Simulation summary

* exchange reaction NbF₅(g) + GeH₄(g) → NbHF₄(g) + GeH₃F(g): transition-state theory with Eckart tunneling on PW6B95-D3(BJ)//ωB97X-D3(BJ) (remark: not checked against measurements) log10(k∞/cm³ molecule⁻¹ s⁻¹) at 100 °C -27.0, log10(k∞/cm³ molecule⁻¹ s⁻¹) at 200 °C -24.0, log10(k∞/cm³ molecule⁻¹ s⁻¹) at 300 °C -22.0, log10(k∞/cm³ molecule⁻¹ s⁻¹) at 400 °C -20.6
* oxidative addition of N₂H₄ at the Ir centre of Ir(Me-amd)(CO)₂ in the gas phase to yield Ir(Me-amd)(NH₂)₂(CO)₂, Me-amd: N,N'-dimethylacetamidinate: transition-state theory with Eckart tunneling on r2SCAN-D4//ωB97X-D3(BJ) (remark: the same calculation in ωB97M-V missed its lab check on rates; spin-contaminated; may be far slower at low pressure) log10(k∞/cm³ molecule⁻¹ s⁻¹) at 100 °C -37.7, log10(k∞/cm³ molecule⁻¹ s⁻¹) at 200 °C -32.9, log10(k∞/cm³ molecule⁻¹ s⁻¹) at 300 °C -29.8, log10(k∞/cm³ molecule⁻¹ s⁻¹) at 400 °C -27.5